Simulation summary

orthorhombic SnLa₃N₂ (Pmmn, No. 59) by r2SCAN+rVV10 => plasma frequency 2.27 eV, rms Fermi velocity 2.86 ×10⁵ m/s, resistivity times mean free path 33.3 ×10⁻¹⁶ Ω m², lowest plasma frequency 1.06 eV, highest plasma frequency 3.39 eV, resistivity times mean free path along best axis 16.8 ×10⁻¹⁶ Ω m²
triclinic C₁₂H₁₀Br₃N₂Sb (P1̄, No. 2) by r2SCAN+rVV10 => elastic constant (C45) -0.3 GPa, elastic constant (C46) -0.2 GPa, elastic constant (C56) 1.1 GPa
orthorhombic Sn₃Zn₂Ba₃ (Cmcm, No. 63) by DFT-r2SCAN => electrons per atom (filled shells, Ba 5p) 6.0, band centre from the Fermi level (filled shells, Ba 5p) -14.20 eV, electrons per atom (filled shells, Zn 3d) 10, band centre from the Fermi level (filled shells, Zn 3d) -7.73 eV, electrons per atom (filled shells, Sn 5s) 1.7, band centre from the Fermi level (filled shells, Sn 5s) -7.34 eV
La6CN3F2 (C2/m) by DFT-r2SCAN => mean interband ε2 from 800 to 2500 nm 11
cubic Ni₃NbSe₄ (P4̄3m, No. 215) by DFT-r2SCAN => net magnetic moment 0.38 μB/atom
triclinic C₉H₁₁N₃O₃S₂ (P1̄, No. 2) by r2SCAN + SOC => valence spin splitting 0.00 meV, valence spin splitting coefficient α 0.00 eV Å, conduction spin splitting 0.00 meV, conduction spin splitting coefficient α 0.00 eV Å
RbNi(SeO4)2 (R-3) by DFT-HSE06 => sizes of the largest moments within atomic spheres (Ni) 0.95 μB
Tl3Sb2AsTe6 (C2/m) by r2SCAN + SOC => valence spin splitting 0.00 meV, valence spin splitting coefficient α 0.00 eV Å, conduction spin splitting 0.00 meV, conduction spin splitting coefficient α 0.00 eV Å
LaMg2Zn2Ga2 (R-3m) by DFT-r2SCAN => permittivity at 633 nm (ε1) 8.4, permittivity at 633 nm (ε2) 25
monoclinic HgPbTl₂O₂ (P2₁/m, No. 11) by r2SCAN+rVV10 => formation energy -0.71 eV/atom
orthorhombic Ni₄HfSc₂Ge₂Si₂ (Immm, No. 71) by DFT-r2SCAN => electrons per atom (filled shells, Sc 3d) 2.0, band centre from the Fermi level (filled shells, Sc 3d) -2.40 eV, electrons per atom (filled shells, Hf 5d) 3.2, band centre from the Fermi level (filled shells, Hf 5d) -2.69 eV, electrons per atom (filled shells, Ni 3d) 8.9, band centre from the Fermi level (filled shells, Ni 3d) -2.28 eV
tetragonal Pd₆HfMg (P4/mmm, No. 123) by DFT-r2SCAN => states at the Fermi level 0.64 per eV per atom
hexagonal ZnSrPoO (P6₃mc, No. 186) by DFT-HSE06 => computed least direct gap 1.63 eV, computed band gap with spin-orbit coupling 0.82 eV, computed least direct gap with spin-orbit coupling 0.82 eV
orthorhombic Ga₂Sr₂S₅ (Pbca, No. 61) by DFT-r2SCAN => mean electron effective mass 0.80 m_e
tetragonal Zn₂SrGe₂ (P4/nmm, No. 129) by DFT-r2SCAN => reflectance (450 nm) 56 %, reflectance (550 nm) 48 %, reflectance (633 nm) 44 %, reflectance (650 nm) 43 %
Sr3Au2 (P4/mbm) by DFT-r2SCAN => nearest neighbours (Au–Au) 3.07 Å, nearest neighbours (Sr–Au) 3.30 Å
orthorhombic Cu₁₀MgY (Pmmm, No. 47) by DFT-r2SCAN => states at the Fermi level per eV per atom of its element (Y 4d) 0.86, states at the Fermi level per eV per atom of its element (Cu 3d) 0.11
monoclinic Ni₁₉Dy₃B₁₀ (C2/m, No. 12) by DFT-r2SCAN => electrons per atom (filled shells, Dy 5d) 2.3, band centre from the Fermi level (filled shells, Dy 5d) -3.55 eV, electrons per atom (filled shells, Ni 3d) 8.8, band centre from the Fermi level (filled shells, Ni 3d) -2.46 eV, electrons per atom (filled shells, B 2p) 2.8, band centre from the Fermi level (filled shells, B 2p) -4.64 eV
monoclinic TiHf₂Te₄ (C2/m, No. 12) by r2SCAN+rVV10 => states at Fermi level with spin-orbit coupling 0.53 per eV per atom
monoclinic PtFeSr₂O₆ (P2₁/c, No. 14) by r2SCAN+U => states at the Fermi level per eV per atom of its element (Sr 4d) 0.049, states at the Fermi level per eV per atom of its element (Fe 3d) 0.042, states at the Fermi level per eV per atom of its element (Pt 5d) 1.09, states at the Fermi level per eV per atom of its element (O 2p) 0.32
rhombohedral Ni₃CuS₈ (R3̄, No. 148) by DFT-r2SCAN => formation energy -0.36 eV/atom
cubic Sn₃Pu (Pm3̄m, No. 221) by DFT-r2SCAN => states at the Fermi level per eV per atom of its element (Pu 6d) 0.32, states at the Fermi level per eV per atom of its element (Pu 5f) 2.32, states at the Fermi level per eV per atom of its element (Sn 5s) 0.056, states at the Fermi level per eV per atom of its element (Sn 5p) 0.28
hexagonal IrFe₂Ba₃O₉ (P6₃mc, No. 186) by r2SCAN+U => mean Bader charge (Ba) 1.61 e, mean Bader charge (Fe) 1.87 e, mean Bader charge (Ir) 2.17 e, mean Bader charge (O) -1.20 e
Yb5O4(SeO3)2Cl3 (C2/m) by r2SCAN shifted to the HSE06 gap => refractive index at long wavelengths 1.86, electronic permittivity 3.46, refractive index at 589 nm 1.89, birefringence at long wavelengths 0.096, birefringence at 589 nm 0.105, Abbe number 38
trigonal LuRb₃Sb₂O₆ (P3̄m1, No. 164) by DFT-r2SCAN => electrons per atom (filled shells, Rb 4p) 5.9, band centre from the valence band top (filled shells, Rb 4p) -9.80 eV, electrons per atom (filled shells, Lu 5d) 1.3, band centre from the valence band top (filled shells, Lu 5d) -2.85 eV, electrons per atom (filled shells, Lu 4f) 14, band centre from the valence band top (filled shells, Lu 4f) -2.28 eV
tetragonal Al₂AuAgLa (I4̄m2, No. 119) by DFT-r2SCAN => volume 21.2 Å³/atom
tetragonal CoFe₃ (P4/nmm, No. 129) by DFT-r2SCAN => computed band gap 0.00 eV
monoclinic ZrGa₂I₄Br₂ (C2/m, No. 12) by r2SCAN+rVV10 => field gradient Vzz (Br) 14.7 ×10²¹ V/m², field gradient's asymmetry (Br) 0.07, quadrupole coupling size (Br) 110 MHz, highest NQR line (Br) 54.8 MHz
Ca2Ni4GaP3 (P-4m2) by DFT-r2SCAN => field gradient Vzz (Ca) -1.20 ×10²¹ V/m², field gradient's asymmetry (Ca) 0.85, quadrupole coupling size (Ca) 1.19 MHz, highest NQR line (Ca) 0.235 MHz, field gradient Vzz (Ga) -8.85 ×10²¹ V/m², field gradient's asymmetry (Ga) 0.00
shandite-type SnInCo₃S₂ by DFT-r2SCAN => bulk over shear modulus 1.58, longitudinal sound speed 5.35 km/s, transverse sound speed 3.14 km/s, mean sound speed 3.48 km/s, Debye temperature 416 K, minimum lattice thermal conductivity 1.0 W/(m K)
orthorhombic GaCo₂Hf₂ (Immm, No. 71) by DFT-r2SCAN => permittivity at 633 nm (ε1) -1.1, permittivity at 633 nm (ε2) 20
monoclinic Pt₄Pd₃W₂ (C2/m, No. 12) by DFT-r2SCAN => states at the Fermi level 0.40 per eV per atom